Computed values

Formula	Space group	System	Theory	Result	measured
monoclinic Li3PSeS3	No. 8	-	r2SCAN	calculated largest energy gap near the Fermi level 2.929 eV; calculated energy gap between occupied and unoccupied states 2.929 eV	-
monoclinic SnGe3S2Se2	No. 6	neutral Ge-on-S antisite (next to 1 Ge and 2 Sn), periodic cell with 32 atoms	LDA	calculated largest energy gap near the Fermi level 0.365 eV; calculated energy gap between occupied and unoccupied states 0.108 eV	-
monoclinic HfTi3O8	No. 10	F atom occupying an O lattice site (site 2 of 4), 12.5% F doping	HSE06	calculated largest energy gap near the Fermi level 2.467 eV; calculated energy gap between occupied and unoccupied states 0.000 eV; total magnetization of the cell 1 μ_B; maximum local spin moment 0.647 μ_B	-
tetragonal ScSi2TaO8	No. 119	-	HSE06	calculated largest energy gap near the Fermi level 5.287 eV; calculated energy gap between occupied and unoccupied states 5.287 eV	-
BN	-	Se substituting for N in a sheet, 1 in 16	HSE06	calculated largest energy gap near the Fermi level 3.251 eV; calculated energy gap between occupied and unoccupied states 1.287 eV; total magnetization of the cell 1 μ_B; maximum local spin moment 0.090 μ_B	-
InAl5As6	P3m1	-	HSE06@PBE	calculated largest energy gap near the Fermi level 1.612 eV; calculated energy gap between occupied and unoccupied states 1.612 eV	-
HfSSe	-	2D sheet	HSE06	calculated largest energy gap near the Fermi level 1.417 eV; calculated energy gap between occupied and unoccupied states 1.417 eV	-
trigonal CdS	No. 164	Se atom occupying a S lattice site, on 1 of 18 sublattice sites	PBE	calculated largest energy gap near the Fermi level 0.478 eV; calculated energy gap between occupied and unoccupied states 0.478 eV	undoped CdS (wurtzite, P63mc): band gap = 2.42 eV (at Γ)